Calculated properties

PBEsol gives cubic HfAg₃ (#221) a formation energy of 0.2 eV/atom.

PBEsol gives tetragonal Mn₃Co₄Pb (#123) a density of states within about 0.2 eV of the Fermi level of 0.715 states/eV per atom, a spin polarisation near the Fermi level of 91.79 % and a largest spin moment on one atom of 3.050 μB.

M08-SO gives monoclinic C₂H₃AuClN (#11) (pressurized to 0.5 GPa) a computed smallest direct gap of 6.978 eV.

PBEsol+DMFT predicts that orthorhombic MgVO₃ (#63) (-2% (010) biaxial strain) has a computed band gap of 1.4 eV.

PET-MAD-S 1.6 (machine-learned potential) gives rhombohedral ordered Sn₀.₁₂₅Si₀.₈₇₅C (#160) (-1% (0001) biaxial strain) an energy relative to the unstrained cell of 3.553 meV/atom and a mean in-plane stress, positive in tension of -5.224 GPa.

PBEsol gives tetragonal YbZnSbF (#129) (lattice fixed to that of EuZnSbF) a mean distance to the nearest neighbour of 2.543 Å and a mean distance from the Yb site to its 4 nearest neighbours of 2.350 Å.

r2SCAN gives rhombohedral CaGeTe₂ (#166) a volume of 30 Å³/atom.

LDA predicts that rhombohedral PbSi₆C₃Ge₄ (#160) has a density of states within about 0.4 eV of the Fermi level of 0.108 states/eV per atom.

PBEsol predicts that orthorhombic HfTa₂VO₈ (#21) has a volume of 13 Å³/atom.

PBEsol+DMFT gives tetragonal CoPt₄Ni₂Cu (#99) a largest lasting moment of a d shell in the paramagnet of 1.272 μB, a largest instantaneous moment of a d shell of 1.772 μB and a mass enhancement of the quasiparticles of 1.973.

PBEsol predicts that SrGaTaS5 (C2/c) (remark: without LO-TO splitting) has a highest zone-center phonon of 467 cm-1.

r2SCAN gives Nb2Fe2In (P4/mbm) a volume of 15 Å³/atom.